Calculated properties

Compound, Case, Functional, Remark, Result
an extra Ni atom in porous organosilicate glass (SiCOH) with two methyl groups to three Si, "charge +1, mean over cells", r2SCAN meta-GGA, the glass is a bond-switching model, Bader charge of Ni (at the start of migration) 0.75 e; net spin moment (at the start of migration) 1 μB; distance from Ni to its nearest atom (at the start of migration) 2.03 Å; strain energy of the glass (at the start of migration) 0.73 eV
the first transition state in the aqueous cleavage of the Si-Si bond of SiF3-SiH2F (a cluster model of silicon) by water, "3 further explicit waters, in pure water, associative path; at this point: Si-O forms and H transfer", B3LYP-D4/C-PCM, -, Si-Si distance (bond to the leaving group) 2.351 Å; magnitude of the imaginary frequency 168 cm-1; Si-O distance (forming bond) 2.305 Å; angle between the forming bond and the bond to the leaving group 177 degrees